Computed values

Q: What does DFT (r2SCAN) give for BaRu6O12 (I4/m)?
A: The mass density is 6.73 g/cm^3, the decomposition energy (negative if stable) is 14 meV atom⁻¹, the cohesive energy (E_coh) is 5.26 eV per atom and the N(EF) is 0.29 per eV per atom.

Task: estimate the DFT (r2SCAN) result for MgVSiO4 (P4122).
Answer: shear modulus G 115 GPa and Young's modulus E 290 GPa

Q: What does DFT (PBEsol) give for Ti4CrZn3Ga8 (P4/mmm)?
A: The ΔEf is -0.38 eV per atom.

Task: estimate the r²SCAN+rVV10 result for Cs4H2Te (Cmmm).
Answer: ΔEf -0.64 eV per atom

Task: estimate the hybrid DFT (HSE06) result for Lu2Ta3ReRu9Sn5 (I-4m2).
Answer: B (HSE06) 224 GPa, G_HSE06 131 GPa and HSE06 Young's modulus 328 GPa

Q: What does DFT (r2SCAN) give for the (101) surface of AgBiF4 (I4_1/amd)?
A: The surface energy σ is 0.44 J m-2.

Task: estimate the AFQMC on cohesion (against r²SCAN) result for beta-GaAlO3.
Answer: AFQMC correction to E_coh 0.01 eV per atom

Task: estimate the r²SCAN+U result for K2LaTi2OsO9 (P-3m1).
Answer: ΔEf -2.74 eV per atom

Task: estimate the DFT (r2SCAN) result for Ca2YP (P4/nmm).
Answer: atomic volume 33.2 Å³ per atom

Task: estimate the DFT (r2SCAN) result for YbMnSiO5 (P-1).
Answer: altermagnetic (AM) stabilisation energy ΔE = min(E_non-AM) − min(EAM) -4.9 meV per magnetic atom

Task: estimate the r²SCAN+rVV10 result for SrAs2O6 (P-31m).
Answer: ΔEf -2.00 eV per atom

Q: What does DFT (r2SCAN) give for Ba2Sr3(BO3)3Cl (C2221)?
A: The ion-clamped dielectric constant (r²SCAN) is 3.01.

Q: What does r²SCAN+rVV10 give for Ru3As2 (Pm)?
A: The mass density is 9.87 g/cm^3, the decomposition energy (negative if stable) is 75 meV atom⁻¹, the cohesive energy (E_coh) is 5.45 eV per atom and the N(EF) is 0.36 per eV per atom.

Task: estimate the r²SCAN+U result for PdTiO2 (Cmcm).
Answer: mass density 6.09 g/cm^3, decomposition energy (negative if stable) 139 meV atom⁻¹ and N(EF) 0.33 per eV per atom

Q: What does r²SCAN+U give for In2MoO5 (C2/c)?
A: The computed electronic band gap is 1.55 eV.

Q: What does DFT (PBEsol) give for TiV3Co2AlB12 (Imm2) (compare: mixture)?
A: The volume V from the PBE functional revised for solids (PBEsol) is 7.83 Å³ per atom and the E_f (PBEsol) is -0.656 eV per atom.

Q: What does r²SCAN+U give for GaV2O4 (I4_1/amd)?
A: The shear modulus G is 73 GPa and the Young's modulus E is 195 GPa.

Task: estimate the DFT (r2SCAN) result for Y2Mn3Ge (R-3m).
Answer: ΔEf -0.31 eV per atom

Q: What does r²SCAN+rVV10 give for SrTi2H6 (P-1)?
A: The ΔEf is -0.55 eV per atom.

Task: estimate the PBEsol+DMFT at 600 K with a fixed double counting, paramagnetic result for NiGe35Si4 (I-4) (double counting: fixed, bands: pbesol, kelvin: 600).
Answer: paramagnetic DMFT band gap 0.0 eV, DMFT mass enhancement 1/Z 1.04, coefficient of the T-linear electronic heat capacity per formula unit in DMFT 21.1 mJ/(mol K²), largest screened local moment along one axis from paramagnetic DMFT 0.09 μ_B and largest unscreened (instantaneous) local moment along one axis within DMFT 0.98 μ_B

Task: estimate the r²SCAN+rVV10 result for Ga2GeTe4 (P21/m).
Answer: ΔEf -0.27 eV per atom

Task: estimate the DFT (r2SCAN) result for LaSc2Ge3 (C2/m).
Answer: net magnetic moment μ 0.00 μB per atom

Q: What does DFT (r2SCAN) give for CaAs2Se4 (P4_12_12)?
A: The net magnetic moment μ is 0.00 μB per atom.

Q: What does r²SCAN+rVV10 give for MoH2F8 (P1)?
A: The ΔEf is -2.29 eV per atom.